Within r2SCAN+rVV10, K2GeTe5 (I4/mcm) is found to have a shear modulus of 11 GPa and a modulus of elasticity in tension of 28 GPa.

Within r2SCAN+rVV10, the Gd-Rh-Pb compound Gd₂Rh₂Pb (Immm) is found to have a shear modulus of 29 GPa and a modulus of elasticity in tension of 80 GPa.

Li2BaMg2Ge2 (R-3m) was studied in r2SCAN+rVV10, where its shear modulus equals 34 GPa and its modulus of elasticity in tension equals 80 GPa.

Within r2SCAN+U, CoTeO3 (Pnma) is found to have a shear modulus of 54 GPa and a modulus of elasticity in tension of 137 GPa.

Within r2SCAN+rVV10, the scandium fluoride ScF₃ (P6/mmm) is found to have a shear modulus of 37 GPa and a modulus of elasticity in tension of 94 GPa.

Within r2SCAN+rVV10, CsTbZnSe3 (Cmcm) is found to have a shear modulus of 19 GPa and a modulus of elasticity in tension of 47 GPa.

the scandium zirconium titanium nitride Sc₂ZrTi₂N₆ (Cmcm) was studied in DFT (r2SCAN), where its shear modulus equals 147 GPa and its modulus of elasticity in tension equals 358 GPa.

LiLaNi (Cmcm) was studied in DFT (r2SCAN), where its shear modulus equals 13 GPa and its modulus of elasticity in tension equals 33 GPa.

alpha-TiNI was studied in r2SCAN+rVV10, where its shear modulus equals 33 GPa and its modulus of elasticity in tension equals 81 GPa.

VMo₇(P₂O₇)₈ (P1̄) was studied in r2SCAN+U, where its shear modulus equals 48 GPa and its modulus of elasticity in tension equals 114 GPa.

Ca₂AlO₃Cl (P4/nmm) was studied in DFT (r2SCAN), where its shear modulus equals 45 GPa and its modulus of elasticity in tension equals 107 GPa.

the mercury cadmium cobalt selenide Hg₂₄Cd₇CoSe₃₂ (Cm) was studied in r2SCAN+rVV10, where its shear modulus equals 12 GPa and its modulus of elasticity in tension equals 35 GPa.

Within DFT (r2SCAN), the Nb-Ru compound Nb₄Ru (C2/m) is found to have a shear modulus of 72 GPa and a modulus of elasticity in tension of 193 GPa.

Y2AgTl (Fm-3m) was studied in DFT (r2SCAN), where its shear modulus equals 31 GPa and its modulus of elasticity in tension equals 80 GPa.

Within r2SCAN+rVV10, the barium thallium iodide Ba₅Tl₂I₂ (Cmce) is found to have a shear modulus of 11 GPa and a modulus of elasticity in tension of 27 GPa.

Within DFT (r2SCAN), the La-Hf-Pd compound LaHfPd₆ (P4/mmm) is found to have a shear modulus of 64 GPa and a modulus of elasticity in tension of 167 GPa.

Within DFT (r2SCAN), KCu2VSe4 (Ama2) is found to have a shear modulus of 10 GPa and a modulus of elasticity in tension of 27 GPa.

Within r2SCAN+D4, Th2GeI2 (R-3m) is found to have a shear modulus of 13 GPa and a modulus of elasticity in tension of 34 GPa.

ZnInPS (R3m) was studied in DFT (r2SCAN), where its shear modulus equals 32 GPa and its modulus of elasticity in tension equals 84 GPa.

NdCu4Ag (F-43m) was studied in DFT (r2SCAN), where its shear modulus equals 37 GPa and its modulus of elasticity in tension equals 100 GPa.

the hafnium nickel silicide HfNi₂Si₃ (I4/mmm) was studied in DFT (r2SCAN), where its shear modulus equals 104 GPa and its modulus of elasticity in tension equals 261 GPa.

InGe₂Sb (I4̄2d) was studied in DFT (PBEsol), where its shear modulus equals 26 GPa and its modulus of elasticity in tension equals 66 GPa.

Within DFT (r2SCAN), the palladium zinc arsenide Pd₅Zn₂As (Pbam) is found to have a shear modulus of 40 GPa and a modulus of elasticity in tension of 111 GPa.

the yttrium vanadium oxide YV₃O₉ (C2/c) was studied in DFT (r2SCAN), where its shear modulus equals 17 GPa and its modulus of elasticity in tension equals 42 GPa.

Within DFT (r2SCAN), In3CrO6 (Ia-3) is found to have a shear modulus of 74 GPa and a modulus of elasticity in tension of 194 GPa.

Within DFT (r2SCAN), the thallium nickel sulfide Tl₂Ni₃S₄ (Fmmm) is found to have a shear modulus of 8 GPa and a modulus of elasticity in tension of 22 GPa.

Within DFT (r2SCAN), the bismuth magnesium oxide Bi₄MgO₉ (P2/c) is found to have a shear modulus of 36 GPa and a modulus of elasticity in tension of 96 GPa.

the Sc-Mo-Ag compound Sc₃₁MoAg₃₂ (Im3̄m) was studied in DFT (r2SCAN), where its shear modulus equals 29 GPa and its modulus of elasticity in tension equals 78 GPa.

Tl2Te5 (C2/m) was studied in r2SCAN+rVV10, where its shear modulus equals 9 GPa and its modulus of elasticity in tension equals 23 GPa.

Nd4Sb3 (I-43d) was studied in r2SCAN+rVV10, where its shear modulus equals 33 GPa and its modulus of elasticity in tension equals 86 GPa.

Within DFT (r2SCAN), potassium red bronze (KMo₃O₉) is found to have a shear modulus of 32 GPa and a modulus of elasticity in tension of 78 GPa.

the indium aluminum arsenide In₇AlAs₈ (F4̄3m) was studied in r2SCAN+rVV10, where its shear modulus equals 30 GPa and its modulus of elasticity in tension equals 78 GPa.